First-principles data

| crystal | system | method | remark | quadrupole coupling C_Q of ¹⁷O [MHz] | field-gradient asymmetry η |
|---|---|---|---|---|---|
| amorphous phase of InGaZnO$_4$ (3 K/ps quench) | O atom (bonded to 1 Ga and 3 Zn; 2.68 Å from the defect) at interstitial H (charge +1; as a hydroxyl; nearest metals Zn at 2.4 Å, Zn at 2.5 Å, In at 2.7 Å, Ga at 2.7 Å and Zn at 2.8 Å) | r²SCAN | such values missed their lab check; a learned potential made the glass; includes a lasting rearrangement of the glass | -3.18 | 0.81 |